DFT results

r²SCAN+D3(BJ) run on CaTiF6 [Fm-3m], (001) surface, 4.1 Å thick layer finished: specific surface energy = 0.43 J/m^2
DFT (r2SCAN) run on romarchite (SnO), Fe_Sn, 1/16 substitution (remark: doubtful: it includes the strain energy of another functional's geometry) finished: energy of substitution = 0.61 eV
hybrid DFT (HSE06) run on Ca2LaCu4Ga2 [C2/m], (001) surface, 16.1 Å thick layer finished: work function Φ = 2.67 eV
MACE-MPA-0 (machine-learned potential) run on Ag2Te2Se [C2/m] finished: V/N = 27.2 Å^3/atom
DFT (r2SCAN) run on Mg6CuZn [I4/mmm], (100) surface, 11.0 Å thick layer (remark: doubtful) finished: density of states within about 0.2 eV of the Fermi energy = 0.414 states/eV per atom
DFT (PBEsol) run on Sc2NiAs [Amm2], (010) surface, 9.1 Å film finished: specific surface energy = 1.76 J/m^2
DFT (r2SCAN) run on YFeCrSi2 [I-4m2], (100) surface, 7.7 Å thick layer finished: total magnetic moment per atom = 0.93 μ_B/atom
PET-OMAD-S (machine-learned potential) run on B-V2O5 [C2/c], Bi_V, 1/8 substitution finished: energy of substitution = 5.90 eV
PBEsol+DMFT run on Ti2Co4GaAl [P4/mmm] finished: maximum long-time d-shell magnetic moment in the paramagnetic phase = 0.366 μ_B, maximum short-time (τ = 0) d-shell moment = 1.582 μ_B
r²SCAN+D3(BJ) run on Al2Ga6TeS5Se2 [Cm] (remark: doubtful: it includes the strain energy of another functional's geometry) finished: formation energy from the elements = -0.74 eV per atom
hybrid DFT (HSE06) run on Rh3Ni [I4/mmm] finished: density of states within about 0.4 eV of the Fermi energy = 0.683 states/eV per atom, DOS spin polarization near EF = -22.61 %, largest on-site spin moment = 1.203 μ_B
DFT (r2SCAN) run on YScN2 [Pmm2], V_Sc^0 (site 2 of 4), 32-site supercell finished: average outward relaxation of the first-neighbor shell around the defect = 0.197 Å, maximum displacement of a host atom from its unrelaxed position = 0.283 Å
HSE06+D3(BJ) run on PdZrWSe6 [Cm], two-dimensional crystal, 2 layers thick (remark: doubtful) finished: work function Φ = 5.72 eV
DFT (r2SCAN) run on Cd3HgS2Te2 [P3m1], (11-20) surface, 4.4 Å film finished: computed energy band gap = 2.45 eV
DFT (r2SCAN) run on Rb2ZnAsH [P21/m], neutral Rb vacancy (17-fold site), 30-atom cell finished: computed widest gap in the density of states around EF = 1.870 eV, computed gap between the highest occupied and lowest unoccupied levels = 0.000 eV
DFT (PBEsol) run on KHSe3 [P-1], (100) surface, 18.9 Å film finished: computed lowest direct bandgap = 1.035 eV